First-principles data

amorphous mixed oxide of indium, gallium and zinc in the atomic proportions 3:1:1, In atom (neighbours O at 2.14, 2.17, 2.25, 2.25 and 2.28 Å; H at 1.84 Å; nearest metal Ga at 3.02 Å; 1.84 Å from the defect) at an O vacancy holding two H (charge +2; as one H on metal and a hydroxyl; the missing O was bonded to 4 In; nearest metals In at 2.1 Å, In at 2.5 Å, In at 2.6 Å, In at 3.1 Å and In at 3.7 Å); HSE06 ΔSCF on r²SCAN geometries (remark: not checked against measurements; a learned potential made the glass; without the cell's charged background, about 0.2 eV higher per unit of positive charge); In 3d BE shift vs. mean In BE of the defect-free film: -0.08 eV
a free-standing (011) film of 8 cation layers cut from polar orthorhombic (Pca21) ZrO2, polar axis c, with 2 × (F⁻ added on the positive face and O replaced by F on the negative face) per 38 Å² cell; LDA on r²SCAN+rVV10 geometries (remark: not checked against measurements; includes the effect of the field from its faces' net charge; the bare film is only metastable; it may have no barrier to the lower form; only metastable); ΔE$_{rxn}$ per surface charge pair for bare slab + HF → modified slab + H$_2$O: -2.700 eV
reaction Si2H6* → 2 SiH3* on Si-terminated CoSi2(111) precovered with 2.7 (Cp) per nm², in-plane cell area 1.49 nm²; RPBE//rev-vdW-DF2 (remark: the barrier may be far too high, as the path may not begin at the reactant's lowest pose; the layer rearranges into a higher form than its reference, and a lower one may exist; the search may have missed a lower arrangement of the layer); reverse reaction barrier with respect to separately adsorbed products: 2.26 eV; apparent activation barrier, referenced to the gas-phase reactant: 1.98 eV
zinc-blende GaAs (space group F-43m), N on As's site next to interstitial H, net spin 1 μB at charge 0 and 0 μB at charge -1, in a metastable form at charge -1; HISS (remark: such values missed their lab check); Franck–Condon relaxation energy in charge state 0 after a vertical transition from charge state -1: 0.38 eV; Huang–Rhys S of the final charge state 0 after a vertical transition at the geometry of charge state -1: 22; effective vibrational quantum ħΩ at charge 0 along the generalized coordinate Q between charge states 0 and -1: 17 meV; Franck–Condon relaxation energy in charge state -1 after a vertical transition from charge state 0: 0.30 eV; Huang–Rhys S of the final charge state -1 after a vertical transition at the geometry of charge state 0: 17; effective vibrational quantum ħΩ at charge -1 along the generalized coordinate Q between charge states 0 and -1: 17 meV
Ta substituting for Ni at the Σ5 (310)[001] symmetric tilt grain boundary in NiAl with the CsCl structure, replacing the most tightly squeezed nickel atom, one solute atom for every 0.78 nm²; r²SCAN (remark: not checked against measurements); solute segregation energy, referenced to a substitutional site in bulk NiAl (negative values favour segregation): -0.46 eV
beta-gallia, pair made of a H interstitial and a Ga vacancy, 4-fold O-coordinated Ga site, mean distance 1.84 Å, total magnetic moment 1 μB for q = -1 and 0 μB for q = -2, metastable configuration for q = -2; HSE06 (remark: such energies were too low in their lab check); vertical luminescence energy for conduction-band electron capture, initial defect charge -1: 0.68 eV; vertical photoionization energy for electron emission from charge state -2: 3.22 eV
amorphous In-Ga mixed oxide with a molar In-to-Ga ratio of 1:5, O atom (bonded to 2 In and 1 Ga; 2.98 Å from the defect) at an O vacancy (charge 0; the missing O was bonded to 1 In and 2 Ga; nearest metals Ga at 1.3 Å, Ga at 1.4 Å, In at 2.6 Å, Ga at 3.3 Å and In at 3.7 Å); r²SCAN (remark: not checked against measurements; a learned potential made the glass; with the core hole its sign may differ); initial-state O 1s core-level binding energy shift relative to the O average in the defect-free film: -0.74 eV; initial-state ΔBE(O 1s) vs. the same atom without the defect: -0.29 eV
rutile titania (space group P4$_2$/mnm, tetragonal), substitutional Ni on the Ti site, charge -1, spin 1/2, about C2h symmetry, nucleus: Ti with 6 O at 1.86 to 2.01 Å, 3.53 Å from the atom with the most spin, mean of 4 alike; r²SCAN on HSE06 geometries (remark: hardly checked against measurements for such a metal; in a test radical the isotropic part was over 25% off the all-electron value); isotropic HFCC of titanium-47: 0.24 MHz; dipolar hyperfine constant T for ⁴⁷Ti (A∥ = a$_{iso}$ + 2T): 0.39 MHz